| compound | system | method | remark | D(0 K) [eV] |
|---|---|---|---|---|
| gas-phase dissociation In(dmp)⁺ → In⁺ + dmp | dmp: 3-dimethylaminopropyl | ωB97M-V//ωB97X-D3(BJ) | not checked against measurements | 1.89 |